DFT results

formula  space group  case  functional  median mean free path (MFP) of heat-conducting phonons [nm]  median group speed of heat-conducting phonon modes [km s⁻¹]  median phonon scattering time for heat-carrying modes [ps]
As1 F1 Sr1 Zn1  P4/nmm  absolute temperature 300 K  DFT (r2SCAN)  23  2.3  8.7
Al1 O3 Sb1  R-3  absolute temperature 300 K  r2SCAN+rVV10  230  3.5  49
manganese indium tantalum oxide (Mn2InTaO6)  R3  absolute temperature 600 K  r2SCAN+U  25  3.0  6.1
Au1 Ge1 La3 Se7  P63  absolute temperature 600 K  r2SCAN+rVV10  19  1.9  10
In2 S1 Te2  Imm2  absolute temperature 600 K  r2SCAN+rVV10  15  1.5  8.8
Mg2 O6 Te1 Zn1  R3  absolute temperature 600 K  DFT (r2SCAN)  23  3.7  5.5
Ti4ON3  Pm-3m  at 600 K  DFT (r2SCAN)  71  4.7  17
S2 Si1 Sr2 Te2  P21/m  absolute temperature 300 K  r2SCAN+rVV10  18  1.9  8.7
dibarium silicide (Ba2Si)  Pnma  absolute temperature 600 K  DFT (r2SCAN)  5.8  1.4  4.1
titanium iron ruthenium germanide (TiFeRuGe)  F-43m  absolute temperature 600 K  DFT (r2SCAN)  16  3.1  5.4
thallium lutetium selenide (TlLuSe2)  R-3m  absolute temperature 600 K  r2SCAN+rVV10  3.9  1.5  2.8
Se2S  C2  at 300 K  r2SCAN+rVV10  10  1.9  4.8
calcium rhodium boride (CaRh2B2)  Fddd  absolute temperature 600 K  DFT (r2SCAN)  21  3.0  7.3
indium pyrosilicate (In2Si2O7)  C2/m  absolute temperature 600 K  DFT (r2SCAN)  25  3.4  5.9
Co2Si  Pnma  at 600 K  DFT (r2SCAN)  11  3.3  2.7
B2 Ba1 Be2 O6  Fddd  absolute temperature 300 K  DFT (r2SCAN)  7.8  2.8  3.4
Ag2InGaO4  P-3m1  at 300 K  DFT (r2SCAN)  44  3.1  14
Ba1 O8 P2 Th1  C2/c  absolute temperature 300 K  DFT (r2SCAN)  7.8  2.1  4.1
BiScO4  Cmmm  at 600 K  DFT (r2SCAN)  22  3.3  6.9
manganese palladium oxide (Mn3PdO8)  R-3m  absolute temperature 300 K  r2SCAN+U+rVV10  120  4.5  23
zinc indium gallium oxide (Zn2InGaO5)  P63/mmc  absolute temperature 600 K  DFT (r2SCAN)  47  2.8  15
omega-titanium  -  absolute temperature 300 K  DFT (r2SCAN)  29  3.3  8.7
Na2LiAlF6  P21/c  at 300 K  DFT (r2SCAN)  12  3.2  3.3
germanium disulphide (GeS2)  Ibam  absolute temperature 600 K  r2SCAN+rVV10  9.6  5.2  2.1